Computed values

## PbLaFe₂O₆ (lead lanthanum iron oxide) (space group R32)
PET-OMat-S (machine-learned potential) results
remark: without LO-TO splitting
top optical phonon: 647 cm-1

## WSnS₄ (tungsten tin sulfide) (space group P3̄m1)
PBE+D3(BJ) results
remark: without LO-TO splitting
top optical phonon: 406 cm-1

## B2 cobalt aluminide (space group Pm3̄m)
LDA results
remark: without LO-TO splitting
top optical phonon: 346 cm-1

## VZrTi₂Si₈ (vanadium zirconium titanium silicide) (space group Amm2)
PET-MAD-S 1.6 (machine-learned potential) results
remark: without LO-TO splitting
top optical phonon: 477 cm-1